With a fit to the RPA's screening (on r²SCAN's bands), we obtain for potassium tetracyanothallate(III) (space group I4_1/a) an inverse screening length of 1.27 Å⁻¹.

With a fit to the RPA's screening (on r²SCAN's bands), we obtain for Ag2MgSiSe4 (space group I-42m) an inverse screening length of 1.20 Å⁻¹.

Calculations on In3Al8AsP12 (space group P1) with a fit to the RPA's screening (on r²SCAN's bands) yield an inverse screening length of 1.19 Å⁻¹.

With a fit to the RPA's screening (on r²SCAN's bands), we obtain for cesium strontium iodide (space group Cmcm) an inverse screening length of 1.14 Å⁻¹.

Calculations on BaErAgS3 (space group C2/m) with a fit to the RPA's screening (on r²SCAN's bands) yield an inverse screening length of 1.28 Å⁻¹.

With a fit to the RPA's screening (on r²SCAN's bands), we obtain for monoclinic indium tantalate an inverse screening length of 1.43 Å⁻¹.

Calculations on ZnMoTeO6 (space group P2_12_12) with a fit to the RPA's screening (on r²SCAN's bands) yield an inverse screening length of 1.37 Å⁻¹.

Calculations on GaB15Se16 (space group Cm) with a fit to the RPA's screening (on r²SCAN's bands) yield an inverse screening length of 1.28 Å⁻¹.

Calculations on chalcopyrite cadmium tin phosphide (space group I-42d) with a fit to the RPA's screening (on r²SCAN's bands) yield an inverse screening length of 1.20 Å⁻¹.

Calculations on AgZn2GaO4 (space group Pmn2_1) with a fit to the RPA's screening (on r²SCAN's bands) yield an inverse screening length of 1.37 Å⁻¹.

Calculations on Na2CuTaSe4 (space group C2/c) with a fit to the RPA's screening (on r²SCAN's bands) yield an inverse screening length of 1.15 Å⁻¹.

Calculations on monocalcium aluminate (space group P2_1/m) with a fit to the RPA's screening (on r²SCAN's bands) yield an inverse screening length of 1.48 Å⁻¹.

With a fit to the RPA's screening (on r²SCAN's bands), we obtain for BaSrHfZrO6 (space group F-43m) an inverse screening length of 1.42 Å⁻¹.

Calculations on Ga2SiTe (space group I-42d) with a fit to the RPA's screening (on r²SCAN's bands) yield an inverse screening length of 1.17 Å⁻¹.

With a fit to the RPA's screening (on r²SCAN's bands), we obtain for wurtzite cadmium telluride (space group P6_3mc) an inverse screening length of 1.13 Å⁻¹.

Calculations on La3GaSe6 (space group Cmc2_1) with a fit to the RPA's screening (on r²SCAN's bands) yield an inverse screening length of 1.21 Å⁻¹.

Calculations on ZnBeO2 (space group Pna2_1) with a fit to the RPA's screening (on r²SCAN's bands) yield an inverse screening length of 1.49 Å⁻¹.

With a fit to the RPA's screening (on r²SCAN's bands), we obtain for cubic spinel zinc gallate an inverse screening length of 1.49 Å⁻¹.

With a fit to the RPA's screening (on r²SCAN's bands), we obtain for BaAg2GeS4 (space group I-42m) an inverse screening length of 1.28 Å⁻¹.

Calculations on Ag2Ga2Se3S (space group C2) with a fit to the RPA's screening (on r²SCAN's bands) yield an inverse screening length of 1.23 Å⁻¹.

Calculations on ordered Mg0.2Zn0.8O (space group P3m1) with a fit to the RPA's screening (on r²SCAN's bands) yield an inverse screening length of 1.36 Å⁻¹.

With a fit to the RPA's screening (on r²SCAN's bands), we obtain for Sr2Hf7O16 (space group R-3) an inverse screening length of 1.45 Å⁻¹.

Calculations on YAlGeO5 (space group Pbam) with a fit to the RPA's screening (on r²SCAN's bands) yield an inverse screening length of 1.47 Å⁻¹.

Calculations on silver metagermanate (space group P2_12_12_1) with a fit to the RPA's screening (on r²SCAN's bands) yield an inverse screening length of 1.35 Å⁻¹.